PET-OMat-S (machine-learned potential) gives AgCoLa$_{2}$ (space group P2$_{1}$/m, no. 11) (remark: doubtful: it relaxed to a cell whose proportions differ from the given one's by over 8%) an E$_{form}$ of -0.19 eV/atom.
In the lab, O3PbSi (alamosite, P2/c) shows a formation enthalpy of -1144.9 kJ/mol (298.15 K). SCAN gives O$_{3}$PbSi (space group Pmmn, no. 59) (remark: doubtful: it includes the strain energy of another functional's geometry) an E$_{form}$ of -2.00 eV/atom.
DFT (r2SCAN) predicts that NbO$_{4}$Sn (space group Cmmm, no. 65) has an E$_{form}$ of -2.33 eV/atom.
r2SCAN+rVV10 gives Ge$_{3}$MgS$_{2}$Se$_{2}$ (space group R$\bar{3}$m, no. 166) (remark: doubtful: it includes the strain energy of another functional's geometry) an E$_{form}$ of -0.53 eV/atom.
In the lab, CdO3Ti (α) shows a formation enthalpy of -294.42 kcal/mol (298 K). DFT (LDA) predicts that ferroelectric perovskite CdO$_{3}$Ti (space group Pna2$_{1}$, no. 33) (remark: doubtful: it includes the strain energy of another functional's geometry) has an E$_{form}$ of -2.54 eV/atom.
PET-OMat-S+D3(BJ) (machine-learned potential) gives Al$_{3}$Ga$_{3}$Sb$_{7}$Sc (space group R3m, no. 160) an E$_{form}$ of -0.10 eV/atom.
hybrid DFT (HSE06) predicts that AsBa$_{2}$Cs$_{2}$P (space group P4mm, no. 99) has an E$_{form}$ of -0.81 eV/atom.
DFT (r2SCAN) predicts that F$_{6}$FePd (space group R$\bar{3}$, no. 148) has an E$_{form}$ of -2.00 eV/atom.